Ni(iPr-dad)2 adsorbed on Ni/Si-terminated NiSi(111) precovered with 7.8 Ni per nm², 1.54 nm² cell, iPr-dad: 1,4-diisopropyl-1,4-diazabutadiene
functional: rev-vdW-DF2
remark: this method missed its lab check on clean surfaces; it binds differently on the clean surface
change in adsorption energy relative to the clean surface (positive = weaker binding): -1.10 eV

bare monoclinic HfO2(-111), C atom (in C9H17N2Zr; bonded to 3 H and N; 1.6 Å above the adsorbate-free surface's top heavy atom) of the adsorbed product of the step ZrCp(NMe2)3 → Zr(C5H5)(NMe2)2* + NMe2*, coverage 0.76 per nm²
functional: PBEsol ΔSCF on r2SCAN+rVV10 geometries
remark: not checked against measurements; the product may have lower forms
C 1s core-level shift relative to C bonded to 3 H and N in gas-phase ZrCp(NMe2)3: 0.20 eV

reaction Mo(CH2CHCH2)Cp(CO)2* → MoCp(CO)2* + CH2CHCH2* on Mo(321) precovered with 6.6 CO per nm², surface cell area 1.67 nm²
functional: RPBE//rev-vdW-DF2
remark: an adsorbate's ring lies on the surface, and has nearly left its metal; the barrier may be far too high, as the path may not begin at the reactant's lowest pose; the saddle is mainly another motion than the bond's breaking
activation energy from the adsorbed reactant: 0.52 eV

aluminum nitride, Zn on the Al site adjacent to a N vacancy, total spin moment of 1 μB in the +1 charge state and 0 μB in the 0 charge state
functional: DFT-r2SCAN
remark: such values missed their lab check
PL band width W(0 K) for electron capture by the +1 state: 0.52 eV

paratellurite (tellurium dioxide), Zn interstitial, growth conditions chosen to minimise the dopant's formation energy, Zn chemical potential -1.99 eV referenced to the element
functional: r2SCAN with HSE06 band edges
remark: a lower state may be missing; not checked against measurements
defect formation energy ΔHD,q (q = -1, EF = EV): 6.72 eV
defect formation energy ΔHD,q (q = -2, EF = EV): 9.02 eV

Ge(111) with a monolayer of H (one on each outermost Ge atom), etch step (*Ge)Ge(OH)3 + H2O(g) → *GeH + Ge(OH)4(g) (H2O breaking the last Ge-Ge back bond; once the site has reacted with 2 H2O), 1.25 nm² surface cell
functional: transition-state theory on r2SCAN+rVV10
remark: this method missed its lab check on barriers
log10(r/s⁻¹) for barrier crossing per vacant site from the gas at 1 Torr and 25 °C: -17.7
log10(r/s⁻¹) for barrier crossing per vacant site from the gas at 1 Torr and 250 °C: -9.4
log10(r/s⁻¹) for barrier crossing per vacant site from the gas at 1 Torr and 600 °C: -4.9
common logarithm of the rate coefficient in s⁻¹ for crossing the barrier from the adsorbed state at 25 °C: -14.8
common logarithm of the rate coefficient in s⁻¹ for crossing the barrier from the adsorbed state at 250 °C: -3.4
common logarithm of the rate coefficient in s⁻¹ for crossing the barrier from the adsorbed state at 600 °C: 2.7

CH₃CH(CH₂)NH₂ on Al-terminated NiAl(100)
functional: optB88-vdW//rev-vdW-DF2
remark: the same calculation in rev-vdW-DF2 missed its lab check
formation energy E_f with respect to gaseous CH₄, NH₃ and H₂: 0.23 eV

bare Co(0001) substrate, ordered monolayer of the carboxylic acid C12H24O3 (R-COOH → RCOO* + ½ H2, R = 11-hydroxyundecyl), coverage 5.44 molecules nm⁻², 2 per surface cell
functional: BEEF-vdW on rev-vdW-DF2 geometries
remark: not checked against measurements
grafting energy per molecule from the vapour onto the ungrafted surface (favourable when negative): -1.36 eV
Φ_bare: 5.14 eV

amorphous phase of In-Ga-Zn-O with 10:1:1 cation stoichiometry, O atom (bonded to 4 In at 2.03 to 2.48 Å), quenched structure 6, no defects
functional: HSE06 on r2SCAN geometries
remark: such values missed their lab check; a learned potential made the glass
¹⁷O quadrupolar coupling constant C_Q: 2.35 MHz

α-cristobalite SiO₂(101) surface with 4.9 single silanol groups per nm², band of the Si-O stretch of OH bonded to Si (mixed with the motion of the slab's own bonds; bend of OH bonded to Si; the higher in wavenumber of 2 such; 5 modes per cell) at the reacting site after the step O-H* + HfCp2Cl2 → O-Hf(C5H5)2Cl* + HCl, cell area 1.6 nm²
functional: r2SCAN+rVV10
remark: the product may have lower forms
mean bond length ⟨r⟩ of the stretching bonds: 1.621 angstrom
Cartesian interatomic force constant along the bond: 27.6 eV/Å²
contribution of the assigned motion to the band: 58 %

(0001)-oriented wurtzite-phase ZnO, surface-hydroxylated to 5.6 bridging OH groups/nm², Cl atom (bonded to Hf) of intact adsorbed HfCl4, at a coverage of 0.92/nm²
functional: r2SCAN on r2SCAN+rVV10 geometries
remark: the slab has an unscreened polarization field; a bond of the surface opens
Q_Bader of Cl (ground state): -0.62 e
net Bader charge of the core-ionized chlorine atom, core-hole charge included: 0.11 e
Bader electrons gained by the adsorbate upon core-hole creation (overestimates the charge transfer): 0.22

Ru diffusion along the Σ5 twist grain boundary on the (001) plane of fcc Ir
functional: DFT-PBEsol
remark: the same calculation in r2SCAN missed its lab check
total activation energy for diffusion along [310]: 2.98 eV
total activation energy for diffusion along [-130]: 3.00 eV

OH-terminated monoclinic ZrO₂(001) (7.5 bridging OH nm⁻²), band of the rock of CH3 bonded to Si (the highest in wavenumber of 3 such; 3 modes per cell) at the reacting site after the step O-H* + SiMe3(NMe2) → O-SiMe3* + HNMe2, cell area 1.1 nm²
functional: r2SCAN+rVV10
remark: such values missed their lab check in r2SCAN+rVV10; the product may have lower forms
harmonic vibrational frequency of the band's lowest mode: 828 cm⁻¹
maximum harmonic wavenumber among the band's modes: 859 cm⁻¹
band position in the harmonic approximation with the electric vector perpendicular to the surface: 844 cm⁻¹
IR frequency in the harmonic approximation, with the E-field along the surface: 854 cm⁻¹

ruthenium aluminide (Pm-3m), random substitution of aluminum by titanium, concentration 6% on the aluminum sublattice, 2.8 per 100 sites overall
functional: DFT-PBEsol
typical nearest-neighbour Ti–Ti separation: 4.68 angstrom
typical nearest-neighbor distance from Ti to Al: 2.96 angstrom
typical nearest-neighbor distance from Ti to Ru: 2.60 angstrom
typical nearest-neighbour Al–Al separation: 2.97 angstrom
typical nearest-neighbor distance from Al to Ru: 2.58 angstrom
typical nearest-neighbour Ru–Ru separation: 2.96 angstrom

amorphous phase of In-Ga-Zn-O with 1:2:1 cation stoichiometry, Ga atom (bonded to 5 O at 1.91 to 2.00 Å), quenched structure 8, no defects
functional: HSE06 on r2SCAN geometries
remark: such values missed their lab check; a learned potential made the glass
C_Q(⁷¹Ga): 23.2 MHz

In-Zn-O in the amorphous phase (In:Zn at. ratio 1:2), O atom (bonded to 1 In and 3 Zn; 3.37 Å from the defect) at an O vacancy holding two H (charge +2; as one H on metal and a hydroxyl; the missing O was bonded to 2 In and 2 Zn; nearest metals In at 2.1 Å, Zn at 2.1 Å, Zn at 2.4 Å, In at 2.8 Å and Zn at 3.0 Å)
functional: HSE06 on r2SCAN geometries
remark: such values missed their lab check; a learned potential made the glass
¹⁷O quadrupolar coupling constant C_Q: 3.55 MHz

α-Al2O3 (R-3c), Ga on Al's site next to N on O's site, charge 0, spin 1/2, about C1 symmetry, nucleus: N with 1 Ga at 1.89 Å and 3 Al at 1.89 to 2.03 Å, part of the defect and with the most spin
functional: DFT-HSE06
principal component of A(¹⁴N) with the smallest absolute value: -17.3 MHz
principal component of A(¹⁴N) with the second-largest magnitude: -17.7 MHz
A(¹⁴N) principal value (largest in magnitude): 97.8 MHz
core polarisation term of the ¹⁴N isotropic HFCC: -37.7 MHz

zinc-blende SiGe, Sn on the Ge site adjacent to a Si vacancy, an ordered alloy, charge +1, spin 1/2, about Cs symmetry, nucleus: Si with 4 Ge at 2.39 to 2.40 Å, 2.4 Å from the atom with the most spin, mean of 2 alike
functional: PBEsol on HSE06 geometries
remark: sensitive to the k-mesh; the isotropic part lacks core polarization
isotropic ²⁹Si hyperfine parameter A_iso: -7.40 MHz
²⁹Si dipolar hyperfine coupling T (A∥ = a_iso + 2T): -3.46 MHz

a-Ga-Zn-O (Ga:Zn = 1:2) containing an H_i defect, 156-atom model no. 5
functional: HSE06 + transition-state theory with r2SCAN prefactors
remark: a learned potential made the glass; the activation energy is too high, to judge by measurements
log10(D [cm²/s]) (q = +1, T = 100 °C): -19.7
log10(D [cm²/s]) (q = +1, T = 200 °C): -15.9
log10(D [cm²/s]) (q = +1, T = 300 °C): -13.4

MgZnO₂ (Pmc21) with 6.25% of the Mg sites occupied by Sn (1.3×10²¹ cm⁻³), long-range-ordered alloy, regularly spaced neutral dopants, constrained to the pristine r2SCAN cell, no SO coupling
functional: HSE06 on r2SCAN geometries
remark: not checked against measurements; one dopant per cell can't show mixed charge states
number of free charge carriers in the host bands per impurity atom: 0.00

amorphous In-Ga oxide (In:Ga = 1:2), O atom (neighbours Ga at 1.84 Å (which has 4 O), Ga at 1.87 Å (5 O), Ga at 1.91 Å (4 O)), defect-free, quenched sample 8, 1 eV broadening, energy scale calibrated to ZnO's measured peak
functional: r2SCAN with a full core hole
remark: not checked against measurements; a learned potential made the glass
O K-edge peak absorption cross section (single peak): 1.59 Mb

cobalt disilicide (Fm-3m), (111) cleavage through a layer of substitutional Fe on Co sites, fluorite lattice, Fe sheet at 2.05 per nm² = 1 per 4 2D primitive cells, neutral cell, interplanar spacing at the cut 1.53 Å, Si termination on both cleaved faces
functional: DFT-r2SCAN
rigid decohesion energy at an opening of 0.25 Å: 0.411 J m-2
rigid decohesion energy at an opening of 0.45 Å: 1.005 J m-2
rigid decohesion energy at an opening of 0.65 Å: 1.585 J m-2
rigid decohesion energy at an opening of 0.9 Å: 2.189 J m-2
rigid decohesion energy at an opening of 1.4 Å: 2.923 J m-2
rigid decohesion energy at an opening of 2.2 Å: 3.252 J m-2

gas-phase dissociation Co(tBu-dad)2⁺ → Co(tBu-dad)⁺ + tBu-dad, tBu-dad: 1,4-di-tert-butyl-1,4-diazabutadiene
functional: ωB97M-V//ωB97X-D3(BJ)
remark: not checked against measurements; spin-contaminated
reaction energy for dissociation at 0 K: 3.21 eV

a perfect crystal of fcc Cu, pulled normal to (-1-15) at 0 K with the lateral lattice held and no shear, in its smallest cell, which allows no slip, tension positive
functional: DFT-r2SCAN
normal stress σ at a strain of 33.75%: 24.6 GPa
normal stress σ at a strain of 34.5%: 24.6 GPa
normal stress σ at a strain of 36%: 24.5 GPa
normal stress σ at a strain of 39%: 24.3 GPa
normal stress σ at a strain of 42%: 23.8 GPa

palladium diffusing through bulk ruthenium
functional: RPBE
remark: the same calculation in r2SCAN missed its lab check
total activation energy for diffusion: 4.63 eV

the reaction Si2Cl6* → SiCl2SiCl3* + Cl* on Co/Si-terminated CoSi(100) precovered with 1.9 (EtCp) per nm², 1.56 nm² cell
functional: r2SCAN+rVV10//rev-vdW-DF2
remark: the same calculation in rev-vdW-DF2 missed its lab check on clean surfaces' barriers; the slab's lower magnetic state isn't used
activation energy from the adsorbed reactant: 0.15 eV
transition-state energy referenced to the vapor-phase reactant: -1.34 eV

Pd4 cluster adsorbed on monolayer MoTe₂, no chemical reaction with the support
functional: DFT-PBEsol
remark: the same calculation in r2SCAN+rVV10 missed its lab check; rests on an intact structure that is metastable against reacting with the surface
energy difference between heaped or upright and flat-lying structures (former minus latter): 0.02 eV

cubic indium oxide, Zn on the In site adjacent to an In vacancy, In sites: CN = 6 to O, d_avg = 2.18 Å, and CN = 6 to O, d_avg = 2.19 Å, M = 3 μB (q = +1), 2 μB (q = 0)
functional: HISS
remark: the same atoms are lower as another defect; the spin is unsure; the host also self-traps holes; from an extrapolated curve; such barriers missed their lab check, and real ones can be far lower
ΔEb for hole capture, q = 0 (classical, from potential energy curves along the configuration coordinate): 0.00 eV

A-type lanthanum oxide, Sc on the La site adjacent to a La vacancy, in the lowest-energy configuration along its migration path
functional: DFT-PBEsol
remark: a rival form or path lies close; not checked against measurements
lowest diagonal component of the elastic dipole tensor in its principal axes, for charge state -3 and a Fermi level at the valence band edge (positive if it swells the crystal): -3.1 eV
elastic dipole tensor, middle principal component, q = -3, EF at VBM, positive if the defect expands the lattice: -0.1 eV
P1 in the -3 charge state for EF = Ev (elastic dipole principal values ordered P1 ≥ P2 ≥ P3, positive for dilatation of the crystal): 2.7 eV

4H-silicon carbide, B on the Si site adjacent to Ge on the Si site, 4H polytype, charge 0, spin 1/2, on the hexagonal site of Si and the hexagonal site of Si, about C1 symmetry, nucleus: Si with 4 C at 1.86 to 1.89 Å, 1.86 Å from the atom with the most spin, the lower in isotropic coupling's size of 2 such
functional: DFT-HSE06
remark: the isotropic part lacks core polarization
smallest-magnitude principal value of the ²⁹Si hyperfine tensor: 25.0 MHz
²⁹Si hyperfine parameter A2 (principal values ordered by magnitude): 25.2 MHz
²⁹Si A-tensor eigenvalue of greatest magnitude: 26.9 MHz

H:Si(100)-2×1 with both atoms of every dimer singly terminated, reaction Si-H* + Cu(hfac)(vtms) → Si-Cu(vtms)* + Hhfac (ligand exchange on a hydrogen-ended surface; vtms = vinyltrimethylsilane), 1.18 nm² supercell
functional: HSE06-D3(BJ)//r2SCAN+rVV10
remark: its k-points omit Γ, so the gap may be too wide
calculated thin-slab band gap including surface states before the reaction: 2.12 eV
vacuum-referenced highest occupied level of the unreacted slab: -5.50 eV
energy of the slab's lowest unoccupied state relative to the vacuum level before reaction: -3.38 eV
calculated thin-slab band gap including surface states after the reaction and removal of any gaseous product: 2.12 eV
highest occupied level of the slab relative to the vacuum level after the reaction and removal of any gaseous product: -4.36 eV
E_LUMO of the reacted slab vs. vacuum (any gas-phase product removed): -2.24 eV

In-Zn-O in the amorphous phase (In:Zn at. ratio 2:1), H atom (neighbours In at 1.85 Å (which has 4 O), In at 1.89 Å (5 O); nearest O at 2.62 and 2.68 Å; H at 2.26 Å) at an O vacancy holding two H (charge 0; as two H on metals; the missing O was bonded to 2 In and 2 Zn; nearest metals Zn at 2.1 Å, In at 2.3 Å, In at 2.5 Å, In at 3.0 Å and Zn at 3.3 Å)
functional: HSE06 on r2SCAN geometries
remark: such values missed their lab check, which had only other elements; a learned potential made the glass; includes a lasting rearrangement of the glass
C_Q (e²qQ/h) of ²H: 0.055 MHz
η (EFG): 0.50